Computed values

Formula	Symmetry	Case	Theory	Calculated direct band gap [eV]	experiment
ZnAs2F12	No. 2	-	HSE06+D3	6.906	-
Mg3V2O8	R-3m	(0001) surface, 9.1 Å film	MS2	1.715	bulk Mg3V2O8 (Cmce): optical gap = 3.85 eV (fundamental absorption boundary, optical absorption)